First-principles data

monoclinic HfO2, In substituting for Hf next to an O monovacancy, charge +2, spin 1/2, on the O site with 3 Hf at a mean 2.08 Å, about C1 symmetry, nucleus: Hf with 7 O at 2.04 to 2.27 Å, 2.27 Å from the atom with the most spin / hybrid DFT (HSE06) (remark: the isotropic part lacks core polarization) / isotropic ¹⁷⁷Hf hyperfine coupling a -17.2 MHz / axial ¹⁷⁷Hf hyperfine coupling b (A∥ = a + 2b) -0.71 MHz
HfZrO4 [#7], N substituting for O next to an O monovacancy, polar orthorhombic phase, Hf and Zr in alternate (001) planes, charge 0, spin 1/2, on the O site with 1 Hf and 2 Zr at a mean 2.11 Å and the O site with 2 Hf and 2 Zr at a mean 2.19 Å, about C1 symmetry, nucleus: Hf with 6 O at 2.06 to 2.27 Å and 1 N at 2.15 Å, 6.1 Å from the atom with the most spin / hybrid DFT (HSE06) (remark: the isotropic part lacks core polarization) / isotropic ¹⁷⁷Hf hyperfine coupling a 25.1 MHz / axial ¹⁷⁷Hf hyperfine coupling b (A∥ = a + 2b) 0.89 MHz